Task: estimate the r2SCAN+rVV10//rev-vdW-DF2 result for BCl₂ on B-precovered Mo(110) (23.2 B/nm²) (supercell area of 1.12 nm²) (remark: the same calculation in rev-vdW-DF2 missed its lab check on clean surfaces; an adsorbed state may be short-lived).
Answer: weakening of adsorption relative to the clean surface (positive if weaker) 0.70 eV

Q: What does DFT-r2SCAN give for an O atom (bonded to 1 Ga and 2 Zn; to 1 Ga and 3 Zn without the defect; 3.17 Å from the defect) at interstitial H (charge +1; as a hydroxyl; nearest metals Zn at 2.6 Å, Zn at 2.7 Å, Zn at 2.8 Å, Zn at 3.0 Å and Zn at 3.0 Å) in a-Ga-Zn-O (cation ratio Ga:Zn = 1:5) (remark: such values missed their lab check; a learned potential made the glass; includes a lasting rearrangement of the glass)?
A: The ¹⁷O NMR quadrupolar coupling parameter C_Q is 5.00 MHz and the asymmetry parameter η of the electric field gradient tensor is 0.54.

Q: What does scalar-relativistic r2SCAN give for the Zr + Pb system (two neutral atoms in free space) (lowest-energy state found, μ > 0 for Pb(δ+) polarity)?
A: The dipole moment at a separation of 1.4 Å is -5.97 D, the dipole moment at a separation of 1.5 Å is -2.70 D, the dipole moment at a separation of 1.6 Å is -2.58 D, the dipole moment at a separation of 1.8 Å is -2.08 D, the dipole moment at a separation of 2 Å is -1.67 D and the dipole moment at a separation of 2.2 Å is -2.41 D.

Task: estimate the rev-vdW-DF2 result for the (201) surface of RhSi in Pnma (outer planes as cut: RhSi/RhSi/Rh/Si at depths of 0.0/1.0/1.3/1.6 Å, axes: 5.6 × 3.1 × 6.4 Å) (remark: not checked against measurements).
Answer: surface energy per unit area 2.4 J/m^2

Task: estimate the r2SCAN ΔSCF on HSE06 geometries result for the mean line of the regular N atoms inside the Al0.25Ga0.75N in a stack of Al2O3 on Al0.25Ga0.75N(0001) (remark: one small model of the interface; the glass has partly ordered).
Answer: N 1s core-level binding energy with respect to the valence band maximum of Al₀.₂₅Ga₀.₇₅N, calibrated against one experimental line 395.47 eV

Task: estimate the ωB97M-V//PBE0-D3(BJ) result for the gas-phase reaction SiHBr3 → SiHBr2 + Br.
Answer: bond strength as the dissociation enthalpy at T = 298 K 373.8 kJ/mol, free energy change ΔG for the reaction at 298 K, 1 bar 330 kJ/mol, free energy change ΔG for the reaction at 500 K, 1 bar 300 kJ/mol and free energy change ΔG for the reaction at 700 K, 1 bar 270 kJ/mol

Q: What does r2SCAN with HSE06 band edges give for substitutional nickel on the indium site in bixbyite In₂O₃ in Ia3̄, no. 206 (8a site, 6-fold coordinated by O, average neighbour distance 2.18 Å, at the chemical potentials giving the lowest formation energy, μ_Ni = -1.31 eV and μ_In = -2.98 eV referenced to the elements) (remark: not checked against measurements)?
A: The formation energy in the +1 charge state with the Fermi level at the valence band maximum is -0.55 eV, the formation energy in the 0 charge state with the Fermi level at the valence band maximum is 1.15 eV, the formation energy in the -1 charge state with the Fermi level at the valence band maximum is 3.21 eV and the energy of defect formation with the Fermi level at the gap centre is 0.76 eV.

Q: What does transition-state theory on r2SCAN+rVV10 give for one HCl molecule in hydrogenated amorphous silicon carbonitride (SiCN:H) with 21% H (modelled as Si46N32C26H28) (at one cell's bottleneck, in a ring of 11 Si, 5 C and 6 N atoms, centred 1.77 Å from the nearest atom of the undisturbed glass, closest contact H to H 1.42 Å) (remark: not checked against measurements; the glass is a bond-switching model; may hold only below about 10^2 Pa; for the intact gas, which may also react with the glass; uncertain by an order of magnitude or more; a real film may be far more permeable)?
A: The log10(P in mol/m/s/Pa) for the given cell, dilute-gas regime, 25 °C is -30.0.